crystal, symmetry, method, remark, result
Li3YIn4, R-3m, r²SCAN+rVV10, -, ratio of the second-largest to the largest principal plasma energy 1; α_sol (flat surface) 31 %; quasi-static Q_LSPR (−ε_1/ε_2) at 300 nm 0.83
Fe3Co4Si, "I4/mmm, #139", r²SCAN, -, ratio of the second-largest to the largest principal plasma energy 1; α_sol (flat surface) 41 %; visible light transmission (VLT) at 200 nm film thickness 0.00 %; quasi-static Q_LSPR (−ε_1/ε_2) at 555 nm 0.00; reflectance at 555 nm 52 %; polarization-dependent reflectance difference (555 nm) 3 points
La3Rh7Pd2, "R-3m, #166", r²SCAN, -, ratio of the second-largest to the largest principal plasma energy 1; α_sol (flat surface) 36 %; visible light transmission (VLT) at 10 nm film thickness 20 %; quasi-static Q_LSPR (−ε_1/ε_2) at 633 nm 0.28; reflectance at 633 nm 63 %; polarization-dependent reflectance difference (633 nm) 9 points
BiNi2O4, "Fd-3m, #227", r²SCAN, -, ratio of the second-largest to the largest principal plasma energy 1; α_sol (flat surface) 75 %; visible light transmission (VLT) at 10 nm film thickness 67 %; quasi-static Q_LSPR (−ε_1/ε_2) at 633 nm 0.00; reflectance at 633 nm 21 %; polarization-dependent reflectance difference (633 nm) 0 points
K4Nb15O24, "C2/m, #12", r²SCAN, -, ratio of the second-largest to the largest principal plasma energy 0.97; α_sol (flat surface) 61 %; visible light transmission (VLT) at 10 nm film thickness 44 %; quasi-static Q_LSPR (−ε_1/ε_2) at 633 nm 0.00; reflectance at 633 nm 38 %; polarization-dependent reflectance difference (633 nm) 5 points
MgPd2, "Pnma, #62", r²SCAN, -, ratio of the second-largest to the largest principal plasma energy 0.99; α_sol (flat surface) 35 %; visible light transmission (VLT) at 10 nm film thickness 28 %; quasi-static Q_LSPR (−ε_1/ε_2) at 633 nm 0.52; reflectance at 633 nm 64 %; polarization-dependent reflectance difference (633 nm) 5 points
GaSn2Bi, "I-42d, #122", r²SCAN+rVV10, -, ratio of the second-largest to the largest principal plasma energy 1; α_sol (flat surface) 52 %; visible light transmission (VLT) at 10 nm film thickness 26 %; quasi-static Q_LSPR (−ε_1/ε_2) at 633 nm 0.00; reflectance at 633 nm 42 %; polarization-dependent reflectance difference (633 nm) 0 points
TiS5, "Cmcm, #63", r²SCAN+D4, "only rough, in a semimetal", ratio of the second-largest to the largest principal plasma energy 0.60
Mn3FeAl4, P4/mmm, r²SCAN, -, ratio of the second-largest to the largest principal plasma energy 0.75; α_sol (flat surface) 44 %; visible light transmission (VLT) at 10 nm film thickness 27 %; quasi-static Q_LSPR (−ε_1/ε_2) at 555 nm 0.00; reflectance at 555 nm 49 %; polarization-dependent reflectance difference (555 nm) 7 points
In2BiAs, P-4m2, r²SCAN+rVV10, "only rough, in a semimetal", ratio of the second-largest to the largest principal plasma energy 1
NbTeSe, "P3m1, #156", r²SCAN, -, ratio of the second-largest to the largest principal plasma energy 1; α_sol (flat surface) 63 %; visible light transmission (VLT) at 10 nm film thickness 43 %; quasi-static Q_LSPR (−ε_1/ε_2) at 633 nm 0.00; reflectance at 633 nm 36 %; polarization-dependent reflectance difference (633 nm) 4 points
SrMg2Cu9, "P6_3/mmc, #194", r²SCAN, -, ratio of the second-largest to the largest principal plasma energy 0.64; α_sol (flat surface) 23 %; visible light transmission (VLT) at 10 nm film thickness 37 %; quasi-static Q_LSPR (−ε_1/ε_2) at 633 nm 1.40; reflectance at 633 nm 76 %; polarization-dependent reflectance difference (633 nm) 8 points
L12 Ni3Pt, -, r²SCAN, -, ratio of the second-largest to the largest principal plasma energy 1; α_sol (flat surface) 27 %; visible light transmission (VLT) at 200 nm film thickness 0.00 %; quasi-static Q_LSPR (−ε_1/ε_2) at 555 nm 0.67; reflectance at 555 nm 70 %; polarization-dependent reflectance difference (555 nm) 0 points
Sr4Rh3C5, C2/m, r²SCAN, -, ratio of the second-largest to the largest principal plasma energy 0.43; α_sol (flat surface) 60 %; visible light transmission (VLT) at 200 nm film thickness 0.00 %; quasi-static Q_LSPR (−ε_1/ε_2) at 555 nm 0.00; reflectance at 555 nm 38 %; polarization-dependent reflectance difference (555 nm) 15 points
ScTiNi2Sn2, "R3m, #160", r²SCAN, -, ratio of the second-largest to the largest principal plasma energy 1; α_sol (flat surface) 53 %; visible light transmission (VLT) at 10 nm film thickness 21 %; quasi-static Q_LSPR (−ε_1/ε_2) at 633 nm 0.00; reflectance at 633 nm 51 %; polarization-dependent reflectance difference (633 nm) 2 points
Y2Fe3Al, "R-3m, #166", r²SCAN, -, ratio of the second-largest to the largest principal plasma energy 0.83; α_sol (flat surface) 42 %; visible light transmission (VLT) at 10 nm film thickness 21 %; quasi-static Q_LSPR (−ε_1/ε_2) at 633 nm 0.05; reflectance at 633 nm 55 %; polarization-dependent reflectance difference (633 nm) 6 points
Pr3Pd2Ge3, Cmcm, r²SCAN, -, ratio of the second-largest to the largest principal plasma energy 0.80; α_sol (flat surface) 51 %; visible light transmission (VLT) at 10 nm film thickness 35 %; quasi-static Q_LSPR (−ε_1/ε_2) at 633 nm 0.00; reflectance at 633 nm 46 %; polarization-dependent reflectance difference (633 nm) 13 points
Ta2S, "C2/m, #12", r²SCAN, -, ratio of the second-largest to the largest principal plasma energy 0.92; α_sol (flat surface) 43 %; visible light transmission (VLT) at 200 nm film thickness 0.00 %; quasi-static Q_LSPR (−ε_1/ε_2) at 555 nm 0.00; reflectance at 555 nm 52 %; polarization-dependent reflectance difference (555 nm) 3 points
Ti5Mn7, "P-3m1, #164", r²SCAN, -, ratio of the second-largest to the largest principal plasma energy 1; α_sol (flat surface) 41 %; visible light transmission (VLT) at 10 nm film thickness 20 %; quasi-static Q_LSPR (−ε_1/ε_2) at 633 nm 0.03; reflectance at 633 nm 58 %; polarization-dependent reflectance difference (633 nm) 4 points
Y3Pt4Ge6, "P2_1/m, #11", r²SCAN, -, ratio of the second-largest to the largest principal plasma energy 0.66; α_sol (flat surface) 46 %; visible light transmission (VLT) at 10 nm film thickness 30 %; quasi-static Q_LSPR (−ε_1/ε_2) at 633 nm 0.00; reflectance at 633 nm 47 %; polarization-dependent reflectance difference (633 nm) 10 points
CuPt-ordered InSb0.5As0.5, -, r²SCAN, "only rough, in a semimetal", ratio of the second-largest to the largest principal plasma energy 1
Y2Cu2In, "P4/mbm, #127", r²SCAN, -, ratio of the second-largest to the largest principal plasma energy 0.66; α_sol (flat surface) 41 %; visible light transmission (VLT) at 10 nm film thickness 34.4 %; quasi-static Q_LSPR (−ε_1/ε_2) at 555 nm 0.02; reflectance at 555 nm 43 %; polarization-dependent reflectance difference (555 nm) 21 points
CaCu2In, Pmma, r²SCAN, -, ratio of the second-largest to the largest principal plasma energy 0.77; α_sol (flat surface) 29 %; visible light transmission (VLT) at 200 nm film thickness 0.00 %; quasi-static Q_LSPR (−ε_1/ε_2) at 555 nm 0.83; reflectance at 555 nm 65 %; polarization-dependent reflectance difference (555 nm) 13 points
Zr2S3, C2/m, r²SCAN, -, ratio of the second-largest to the largest principal plasma energy 0.92; α_sol (flat surface) 53 %; visible light transmission (VLT) at 200 nm film thickness 0.00 %; quasi-static Q_LSPR (−ε_1/ε_2) at 555 nm 0.00; reflectance at 555 nm 25 %; polarization-dependent reflectance difference (555 nm) 8 points